Simulation summary

- ligand exchange reaction [PtCl₂(OH)₄]²⁻ + Cl⁻ + H⁺ → [PtCl₃(OH)₃]²⁻ + H₂O in water: ωB97M-V/SMD//B3LYP-D4 with 12 explicit outer waters (remark: not checked against measurements, and ωB97M-V/SMD's mean absolute error on binding constants is 1.8 log units) common logarithm of the reaction equilibrium constant at 25 °C 5.7, standard Gibbs free energy of reaction at 25 °C -32.3 kJ mol⁻¹
- CH₂CHC_ad → CHCHC_ad + H_ad on PtSi (011) (Si-terminated, axes b < a < c): harmonic transition-state theory on r2SCAN+rVV10//rev-vdW-DF2 (remark: the same calculation in rev-vdW-DF2 missed its lab check on barriers) log10(k_1/s⁻¹), forward step, T = 200 °C -2.1, log10(k_1/s⁻¹), forward step, T = 300 °C 0.5, log10(k_1/s⁻¹), forward step, T = 400 °C 2.4, log10 of the reverse rate coefficient in s⁻¹ per surface site at 300 °C, for unit coverages of the reacting species 4.5
- oxidation of the Ga–Sb bond in the GaSb cluster model GaCl₂(H₂O)-SbH₂ by Br₂ in aqueous solution, with 3 extra water molecules treated explicitly, 1 mol L⁻¹ etchant, oxidation via a multistep mechanism: r2SCAN-D4/SMD//B3LYP-D4 (remark: this method missed its lab check; the change with temperature is unreliable; rough, as its top isn't a saddle; B3LYP-D4 and ωB97M-V disagree, so the saddle may be misplaced; the metal has fewer neighbors than in many solids, so may react far more easily than its film; the metal may hold too few waters; ωB97M-V's barriers on metals are below measured ones) log10 of the pseudo-first-order Eyring rate constant per bond in s⁻¹ at 80 °C and 1 mol/L etchant 8.3
- a-SiO₂ (4.1 OH/nm²), reaction O-H* + Ru(EtCp)2 → O-Ru(EtCp)* + EtCpH (Ru(EtCp)2 = bis(ethylcyclopentadienyl)ruthenium) at a full inhibitor layer of benzotriazole (bound by benzotriazole + OH* → C6H4N3* + H2O; 2.1 per nm²), 1.45 nm² supercell, gas pressure 10 Pa: transition-state theory on optB88-vdW//r2SCAN+rVV10 (remark: not checked against measurements; one patch of a glass that a learned potential made; the separated products may be too high; the slab has a lower form; with estimated vibrations) E_a,des of the gaseous product at 250 °C (Arrhenius) 1.14 eV, log10[k_des(product) (s⁻¹)] at 250 °C 6.8